| crystal | case | functional | remark | transition level above valence band of In0.5Ga0.5As (+3/+1) [eV] | transition level below conduction band of In0.5Ga0.5As (+3/+1) [eV] | transition level above valence band of amorphous Al2O3 (+3/+1) [eV] | transition level below conduction band of amorphous Al2O3 (+3/+1) [eV] | transition level above valence band of In0.5Ga0.5As (+1/-2) [eV] | transition level below conduction band of In0.5Ga0.5As (+1/-2) [eV] |
|---|---|---|---|---|---|---|---|---|---|
| In vacancy near the Al₂O₃/As-terminated In₀.₅Ga₀.₅As(001) interface | 8.4 Å into the In₀.₅Ga₀.₅As from interface 2, lower As-terminated (001) In₀.₅Ga₀.₅As surface against Al₂O₃, 4 As nearest neighbours | HSE06 | one site in one model; the defect moves or rebonds away from this site; not converged with the cell's size; this method missed its lab check | 0.09 | 0.43 | 3.68 | 1.76 | 0.42 | 0.10 |